Computed values

We ran optB88-vdW//r2SCAN+rVV10 on the reaction MoCl5 → MoCl4* + Cl* at a full inhibitor layer of butylphosphonic acid (bound by BuPO3H2 → PC4H10O3* + ½ H2; 5.7 per nm²), less one molecule per cell, on Ru (0001), bare (1.57 nm² cell) (remark: not checked against measurements; includes a rearrangement of the surface; its electronic state is in doubt; other bonds change too; the inhibitors move aside, over an unknown barrier; the reference layer relaxed to a lower form) and found that its ΔE_rxn (separated reactants → adsorbed products) is -2.82 eV. When the reaction Mo(NMe2)4 → Mo(NMe2)3* + NMe2* (Mo(NMe2)4 = tetrakis(dimethylamido)molybdenum) on Mo (110), bare (1.12 nm² cell) is calculated with rev-vdW-DF2//r2SCAN+rVV10 (remark: not checked against measurements; other bonds change too), the ΔE_rxn (separated reactants → adsorbed products) is -4.69 eV.